Cd2AgSn (F-43m) by PBEsol => electronic density of states near the Fermi level (within about 0.2 eV) 0.497 states/eV per atom, mean Fermi speed 10.50 10⁵ m/s
Cd4Hg2STe5 (P3m1), +2% biaxial strain in the (0001) plane by Stillinger-Weber (force field) => E_strain 6.665 meV atom⁻¹, average in-plane stress (tensile positive) 1.624 GPa
MgCu2SiS3Se (Cm) by HISS+SOC => calculated bandgap 3.32 eV
In3AsO4 (#173) by SevenNet-0 (machine-learned potential) => GH 8.29 GPa, Young's modulus E in the Hill approximation 21.10 GPa, elastic constant C11 21.65 GPa, elastic constant C12 8.81 GPa, elastic constant C13 12.01 GPa, elastic constant C33 35.26 GPa
CrFe4Co intermetallic (#216) by PET-OMat-S (machine-learned potential) (remark: without LO-TO splitting) => top zone-centre optical mode 415 cm⁻¹
TaNbW2Mo8 (P-1), +2.4% biaxial strain in the (100) plane, other dimensions held by MACE-MPA-0 (machine-learned potential) (remark: without LO-TO splitting) => top zone-centre optical mode 225 cm⁻¹
Sr2ScO3Cl (#129) by PBEsol => mh* (harmonic average over directions) 1.697 m₀, GH 46.26 GPa, Young's modulus E in the Hill approximation 116.4 GPa, elastic constant C11 158.3 GPa, elastic constant C12 70.28 GPa
hafnium zinc nitride (Hf2ZnN) (#12) by r²SCAN => unit-cell edge length a 5.567 Å, unit-cell parameter b 3.215 Å, c-axis length 7.120 Å, density 11.78 g/cc, average nearest-neighbor distance 2.395 Å, mean interatomic distance between hafnium and its 3 nearest neighbouring atoms 2.239 Å